MgCoFe₂Mo₂O₈ (C2/m, No. 12) / r2SCAN+U / enthalpy of formation -1.93 eV per atom
barium niobium cobalt arsenide (BaNb₂Co₂As₄) (Pmna, No. 53), no spin / r2SCAN / enthalpy of formation -0.61 eV per atom
Cs3PrN2 (Cmcm) / r2SCAN / enthalpy of formation -0.44 eV per atom
Ba₂SiTe₄ (P2₁/m, No. 11) / r2SCAN / enthalpy of formation -1.29 eV per atom
magnesium scandium oxide (MgSc₂O₄) (Fd-3m, No. 227), no spin / r2SCAN / enthalpy of formation -3.56 eV per atom
molybdenum technetium phosphide (MoTcP₂) (P-6m2, No. 187) / r2SCAN / enthalpy of formation -0.63 eV per atom
SeO2 (Ama2) / r2SCAN+rVV10 / enthalpy of formation -0.75 eV per atom [expt.: SeO2 (P42/mbc): formation enthalpy = -225.4 kJ/mol (298 K)]
yttrium titanium nitride (YTiN₂) (Pnma, No. 62) / r2SCAN / enthalpy of formation -1.87 eV per atom
Mn3OsB (P4mm) / r2SCAN / enthalpy of formation 0.20 eV per atom
KCuO2 (Fd-3m) / r2SCAN+U / enthalpy of formation -0.86 eV per atom
NaSrCd₂GeBi (P2₁/m, No. 11) / r2SCAN / enthalpy of formation -0.45 eV per atom
LaYCo2Ru2 (P-4m2) / PBEsol / enthalpy of formation -0.12 eV per atom
cobalt hafnium sulfide (CoHfS₃) (C2/m, No. 12) / r2SCAN+rVV10 / enthalpy of formation -1.18 eV per atom
iron oxide (Fe₅O₈) (P-1, No. 2) / r2SCAN+U / enthalpy of formation -1.56 eV per atom
Hf2SnO6 (P-3m1) / r2SCAN+rVV10 / enthalpy of formation -2.96 eV per atom
Sr₄SiSe₂ (P6₃/mmc, No. 194) / r2SCAN / enthalpy of formation -1.36 eV per atom
HfCuAg₂ intermetallic (Pmmn, No. 59) / r2SCAN / enthalpy of formation 0.02 eV per atom
half-Heusler TaIrSn / r2SCAN / enthalpy of formation -0.62 eV per atom
scandium magnesium silicide (ScMg₂Si₂) (P2₁/c, No. 14) / r2SCAN / enthalpy of formation -0.39 eV per atom
Ti5Mn4 (P-31m) / r2SCAN / enthalpy of formation -0.10 eV per atom
vanadium oxide (VO₂) (C2/c, No. 15) / r2SCAN+U / enthalpy of formation -2.44 eV per atom [expt.: VO2 (distorted TiO2 type, P21/c): formation enthalpy = -718 kJ/mol]
silver aluminum phosphide (Ag₃AlP₂) (P1, No. 1) / r2SCAN+rVV10 / enthalpy of formation -0.18 eV per atom
ZnNiSb₂O₅ (P2₁/c, No. 14) / r2SCAN+U+rVV10 / enthalpy of formation -1.45 eV per atom
MoPNSe3 (Pmma) / r2SCAN+rVV10 / enthalpy of formation -0.18 eV per atom
zirconium titanium carbide (ZrTi₂C) (P2/m, No. 10) / r2SCAN / enthalpy of formation -0.53 eV per atom
strontium titanium rhenium oxide (Sr₂TiReO₆) (P4/mcc, No. 124) / r2SCAN / enthalpy of formation -2.90 eV per atom
ZrNH (Pnma, No. 62) / r2SCAN / enthalpy of formation -1.32 eV per atom
Si₂Te₃ (C2/c, No. 15) / r2SCAN / enthalpy of formation -0.11 eV per atom [expt.: Si2Te3 (P-31c): formation enthalpy = -18.6 kcal/mol, or -0.161 eV/atom (298 K)]
chromium vanadium oxide (CrV₂O₆) (P2₁, No. 4) / r2SCAN+U / enthalpy of formation -2.37 eV per atom
Ag₃ScGeO₅ (Cm, No. 8), no spin / r2SCAN / enthalpy of formation -1.57 eV per atom
CoPd2CuGe2 (Pmn21) / r2SCAN / enthalpy of formation -0.21 eV per atom
tantalum platinum telluride (Ta₂Pt₃Te₅) (Pnma, No. 62), no spin / r2SCAN+rVV10 / enthalpy of formation -0.43 eV per atom